Simulation summary

HSE06 predicts that Pd substituting for Pt (site 1 of 2) in NbPt3 in I4/mmm (6.67% Pd) has a density of states within about 0.4 eV of the Fermi level of 0.356 states/eV per atom.

r2SCAN gives Y8PTe4Se3 in R-3m a density of states within about 0.4 eV of the Fermi level of 0.394 states/eV per atom.

r2SCAN+SOC predicts that a neutral Ba-on-Sr antisite in Ba3Sr2Al5Sn in P-6m2 (33-atom cell) has a density of states within about 0.4 eV of the Fermi level of 0.404 states/eV per atom.

optPBE-vdW predicts that the neutral V_{Ta} defect (14-fold site) in Ta8Ir in I4/mmm (supercell size: 27 atoms) has a density of states within about 0.4 eV of the Fermi level of 0.996 states/eV per atom.

HSE06 gives the neutral Al_{Sb} defect in Fr2AlSb2 in C2/c (supercell size: 30 atoms) a density of states within about 0.4 eV of the Fermi level of 0.450 states/eV per atom.

HSE06 predicts that a neutral Nb-on-Zr antisite in ZrNbB2 in Amm2 (28-atom cell) has a density of states within about 0.4 eV of the Fermi level of 0.263 states/eV per atom.

HSE06 gives CoNiCuSi in F-43m a density of states within about 0.4 eV of the Fermi level of 0.313 states/eV per atom, a spin polarisation near the Fermi level of -17.92 % and a largest spin moment on one atom of 1.706 μB.

rVV10 gives HfVSe4 in P21/m a density of states within about 0.4 eV of the Fermi level of 0.467 states/eV per atom, a spin polarisation near the Fermi level of 60.79 %, a shear modulus (Hill average) of 19.72 GPa, a Young's modulus (Hill average) of 50.32 GPa, a largest spin moment on one atom of 1.179 μB and a Poisson's ratio (Hill average) of 0.276.